PET-OMAD-S (machine-learned potential) gives Y5Sc3As7P [R3m] a bulk elastic modulus of 82 GPa. BEEF-vdW predicts that the point defect Co(Rh) (site 2 of 2) in Nb-Rh compound NbRh [Pmma] (1 in 12) (remark: doubtful: it includes the strain energy of another functional's geometry) has a substitutional energy of 0.88 eV. r²SCAN gives a 2D form of WSeTe [Pmmn] (1 layer) a calculated lowest direct bandgap of 1.333 eV. MEAM (force field) gives the (001) surface of Co2Pt [I41/amd] (11.0 Å film) a surface energy σ of 2.47 J m⁻². r2SCAN+rVV10 gives a 2D form of HfSeTe [P2₁/m] (2 layers) an ionization energy of 5.06 eV. PBEsol predicts that the point defect Mo(W) in trirutile WV₂O₆ (1 in 4) (remark: doubtful) has a substitutional energy of 0.23 eV. r2SCAN+rVV10 predicts that a neutral H interstitial in PtNi3 [Cmmm] (32-atom cell, Ni-rich) (remark: doubtful: it includes the strain energy of another functional's geometry) has a formation enthalpy of 0.42 eV. LDA gives the lanthanum yttrium oxide LaYO₃ [C2/m] (remark: doubtful) a conduction-band effective mass of 1.09 mₑ.